Simulation summary

Cs2Rb2HgSb2 in R-3m was studied in r2SCAN+rVV10, where its electrons per atom (filled shells, Cs 5p) equals 6.0, its band centre from the valence band top (filled shells, Cs 5p) equals -9.53 eV, its electrons per atom (filled shells, Rb 4p) equals 6.0, its band centre from the valence band top (filled shells, Rb 4p) equals -12.19 eV, its electrons per atom (filled shells, Hg 5d) equals 9.9 and its band centre from the valence band top (filled shells, Hg 5d) equals -7.12 eV.
Within DFT (r2SCAN), BaRh2In2 in No. 129 is found to have a nearest neighbours (Rh–In) of 2.68 Å and a nearest neighbours (Ba–Rh) of 3.42 Å.
Within r2SCAN+rVV10, SnGeS2 in No. 11 is found to have a hole density of states mass of 0.81 m_e, an effective density of valence states at 300 K of 1.8e+19 per cm³ and a distance to the next valence band of 0.46 eV.
BaFeNpO5 in No. 15 was studied in r2SCAN+U, where its electrons per atom (filled shells, Np 5f) equals 3.5, its band centre from the valence band top (filled shells, Np 5f) equals -2.77 eV, its electrons per atom (filled shells, O 2p) equals 4.8 and its band centre from the valence band top (filled shells, O 2p) equals -3.57 eV.
MgMnRu2C in No. 123 was studied in DFT (r2SCAN), where its energy of formation equals -0.1 eV/atom.
Within DFT (r2SCAN), LiSrB3S6 in Cc is found to have a shear modulus of 11.0 GPa, a Young's modulus of 28.9 GPa, a Poisson ratio of 0.31, a density of 2.28 g/cm³, a hydrostatic bulk modulus of 23.5 GPa and a universal anisotropy index of 1.7.
Ag3Zn in No. 194 was studied in DFT (r2SCAN), where its mean Bader charge (Ag) equals -0.11 e and its mean Bader charge (Zn) equals 0.33 e.
TlYbInTe3 in No. 63 was studied in r2SCAN+rVV10, where its band centre from the Fermi level (filled shells, Te 5p) equals -3.17 eV.